When an O atom (bonded to 2 In and 2 Zn; 2.81 Å from the defect) at interstitial H (charge -1; as a hydroxyl; nearest metals Zn at 2.2 Å, Zn at 2.3 Å, In at 2.5 Å, In at 2.6 Å and In at 2.7 Å) in a-InGaZnO₄ model prepared by cooling at 270 K/ps is calculated with LAK on r2SCAN geometries (remark: such values missed their lab check; a learned potential made the glass; metals trap two of the electrons, and in HSE06 such forms are almost never as stable as charge +1; includes a lasting rearrangement of the glass), the ¹⁷O quadrupolar coupling constant C_Q is -1.64 MHz.